Simulation summary

* UFeAs₂ (space group P4/nmm), +1% uniaxial strain parallel to [100]: PBEsol density of states within about 0.2 eV of the Fermi level 1.485 states/eV per atom, spin polarisation near the Fermi level 20.40 %, largest spin moment on one atom 0.408 μB, energy relative to the unstrained cell 0.828 meV/atom, uniaxial stress, positive in tension 1.629 GPa
* Mg₅Pd₄Pt (space group P4/mmm), +1.12% [100]/[001] shear strain: N12-SX (remark: doubtful) density of states within about 0.2 eV of the Fermi level 0.209 states/eV per atom
* Co₃Pd₅ (space group Pmm2): PBEsol density of states within about 0.2 eV of the Fermi level 1.106 states/eV per atom, spin polarisation near the Fermi level -58.73 %, largest spin moment on one atom 1.974 μB
* Ga₂SbPAs₂ (space group Imm2), in the Ga₂AlPAs₂ lattice: LDA density of states within about 0.2 eV of the Fermi level 0.402 states/eV per atom
* Ag₃Zn (space group Fm-3m): PBEsol density of states within about 0.2 eV of the Fermi level 0.276 states/eV per atom, mean Fermi velocity 13.55 10⁵ m/s, elastic constant C11 112.6 GPa, elastic constant C12 118.4 GPa, elastic constant C44 54.09 GPa
* Nb₂Ru₃Mo₄ (space group P-3m1): TM density of states within about 0.2 eV of the Fermi level 1.051 states/eV per atom
* GdCoPbSi₂ (space group Aem2): HSE06 density of states within about 0.2 eV of the Fermi level 0.296 states/eV per atom, spin polarisation near the Fermi level 0.39 %, largest spin moment on one atom 7.091 μB
* ZrPt₂Se₄Te₂ (space group Cm): BEEF-vdW density of states within about 0.2 eV of the Fermi level 0.249 states/eV per atom
* Rh₄Zn₃As (space group I4/mmm), in the Rh₄Zn₃Sb lattice: optB88-vdW density of states within about 0.2 eV of the Fermi level 0.303 states/eV per atom
* Li₇Cu (space group Fmmm), in the Au₇Cu lattice: HSE06 density of states within about 0.2 eV of the Fermi level 0.389 states/eV per atom
* Ta2SnTe6 (space group C2/m): HSE06 density of states within about 0.2 eV of the Fermi level 0.328 states/eV per atom
* V8Ni (space group I4/mmm): OFR2 density of states within about 0.2 eV of the Fermi level 1.032 states/eV per atom